crystal & space group & system & method & remark & result \\
\hline
sapphire (Al$_2$O$_3$) & - & Al-site Ni (NiAl), charge 0, spin 1/2, about C1 symmetry, nucleus: O with 3 Al at 1.84 to 1.96 Å and 1 Ni at 2.01 Å, 2.01 Å from the atom with the most spin & r2SCAN on HSE06 geometries & in a test radical the isotropic part was over 25% off the all-electron value & isotropic ¹⁷O hyperfine constant A$_{iso}$ -47.1 MHz; A$_{dip}$(¹⁷O) (A∥ = A$_{iso}$ + 2A_dip) -13.4 MHz \\
monoclinic HfO$_2$ & P2$_1$/c & Sc–In complex (ScHf–InHf), charge -1, spin 1/2, about C1 symmetry, nucleus: O with 2 Hf at 2.01 to 2.12 Å and 1 In at 2.11 Å, 2.93 Å from the atom with the most spin & HSE06 hybrid DFT & a lower, rearranged state exists & isotropic ¹⁷O hyperfine constant A$_{iso}$ -5.37 MHz; A$_{dip}$(¹⁷O) (A∥ = A$_{iso}$ + 2A_dip) -5.08 MHz; ¹⁷O C$_Q$ -2.65 MHz; η 0.64; integrated spin magnetization in the atom's Voronoi volume 0.027 electrons; s contribution to the site's PAW-sphere spin magnetisation 0.001 electrons \\